Formula; Theory; Remark; (0/-2) transition level SD over void-adjacent sites [eV]; (0/-1) transition level SD over void-adjacent sites [eV]; (-1/-2) transition level SD over void-adjacent sites [eV]
molecular O2 at an interstitial site in a-Ga-Zn-O (Ga:Zn atomic ratio 1:2); HSE06 (relaxed in HSE06); "a learned potential made the glass; not checked against measurements, and a related check on crystals missed"; 0.11; 0.21; 0.11